{"formula": "PtSTe", "sg": "P3m1", "case": "sheet, 1 layer", "xc": "PBE+D3(BJ)", "average nearest-neighbor distance ⟨d_NN⟩ [Å]": 2.526, "thickness between the outermost atoms [Å]": 2.661, "a [Å]": 3.759}
{"formula": "rhombohedral SbNi₂AlO₆", "sg": "R3", "xc": "GGA-PBEsol", "maximum local spin moment [Bohr magnetons]": 1.497}
{"formula": "trigonal AlInCu₂O₄", "sg": "P3̄m1", "case": "neutral In vacancy, relative to the pure elements, supercell of 32 atoms", "xc": "GGA-PBE", "remark": "doubtful: it includes the strain energy of another functional's geometry", "formation enthalpy [eV]": 4.64}
{"formula": "rock-salt lead selenide", "sg": "Fm3̄m", "case": "(110) surface, 13.1 Å thin film", "xc": "GLLB-SC", "calculated E_g (direct) [eV]": 1.669, "measured": "bulk PbSe (rocksalt, Fm-3m): smallest direct gap = 0.29 eV (300 K, direct)"}
{"formula": "orthorhombic Ag₂NiPd", "sg": "Pmmm", "xc": "PET-OMat-S (machine-learned potential)", "ΔE_f [eV per atom]": 0.12}
{"formula": "manganese bismuth", "case": "(101̄0)-cut slab, about 11 Å thick, with arsenic in place of the outermost bismuth", "xc": "WC", "magnetization M [Bohr magnetons per atom]": 1.78}
{"formula": "rhombohedral yttrium indium oxide", "sg": "R32", "case": "P replacing O (site 1 of 2), 1 in every 18 substituted", "xc": "GGA-PBE", "total magnetic moment per cell [Bohr magnetons]": 1, "maximum local spin moment [Bohr magnetons]": 0.442}
{"formula": "Ba3ZrSn2O9", "sg": "P-3m1", "xc": "GGA-PBEsol", "electron effective mass [m_e]": 0.33}
{"formula": "trigonal ZnHgSeTe", "sg": "P3m1", "case": "(112̄0) surface, 4.3 Å thin film", "xc": "PBE+D3", "electron affinity (EA) [eV]": 3.27}
{"formula": "cubic Ag₃NaF₄", "sg": "Pm3̄m", "xc": "PET-MAD-S 1.6 (machine-learned potential)", "ΔE_f [eV per atom]": -1.58}
{"formula": "tetragonal HgCs₂O₂", "sg": "I4/mmm", "case": "neutral O vacancy, -2% biaxial (001) strain, 25-atom supercell, elemental reference states", "xc": "GGA-PBE", "formation enthalpy [eV]": 2.05}
{"formula": "SrCa", "sg": "Pm-3m", "xc": "GGA-PBEsol", "compression modulus [GPa]": 15}